Calculated properties

We ran GGA-PBEsol on NbTaC2 (space group R-3m) and found that its DOS within ~0.2 eV of EF is 0.339 states/eV per atom and its mean magnitude of the group velocity on the Fermi surface is 7.454 10⁵ m/s.
We ran GGA-PBEsol on Ni2PdPtSi2 (space group P3m1) and found that its DOS within ~0.2 eV of EF is 0.403 states/eV per atom.
When the (11-20) surface of Zn2SSe (space group R3m) (7.8 Å film) is calculated with DFT-LDA, the calculated bandgap energy is 2.18 eV.
We ran GGA-PBE on the (11-20) surface of AlYN2 (space group P3m1) (6.9 Å film) (remark: doubtful: it includes the strain energy of another functional's geometry) and found that its surface energy σ is 0.80 J/m^2.
When Re2NbTa2Sc (space group Cm) is calculated with r²SCAN, the enthalpy of formation is -0.21 eV per atom.
We ran SevenNet-0 (machine-learned potential) on PbSbAsO6 (space group P312) and found that its Voigt–Reuss–Hill shear modulus is 41.42 GPa, its aggregate Young's modulus Y (VRH) is 108.5 GPa, its max. Γ phonon freq. (computed cell) is 647.8 cm^-1, its ΔH_mix relative to PbSb2O6 (P-31m) and PbAs2O6 (P-31m) is 16.85 meV atom⁻¹, its Poisson's ratio νH in the Hill approximation is 0.309 and its vL (polycrystal) is 4.822 km s⁻¹.
When neutral interstitial Ga in Al2GaInN4 (space group Pmm2) (32-atom cell, from the pure elements) is calculated with r²SCAN, the formation enthalpy is 7.51 eV.
We ran SCAN on the (110) surface of PaYO4 (space group I41/amd) (7.5 Å film) and found that its calculated bandgap energy is 3.33 eV.
We ran rev-vdW-DF2 on a sheet of H2NiO2 (space group P-3m1) (2 layers) and found that its energy of cleavage is 0.55 J/m^2.
When an Al atom occupying a Zn lattice site (site 5 of 5) in Zn5HgS3Se3 (space group P3m1) (20% Al) is calculated with PBE+U (remark: doubtful), the total spin moment per cell is 0.143 Bohr magnetons and the maximum site-projected spin moment is 0.027 Bohr magnetons.
We ran GGA-PBE on a two-dimensional crystal of germanium selenide (GeSe) and found that its E_vac − E_CBM is 3.32 eV.
When the (001) surface of AlCu (space group Pmmn) (15.5 Å film) is calculated with PBE+D4, the DOS within ~0.2 eV of EF is 0.356 states/eV per atom.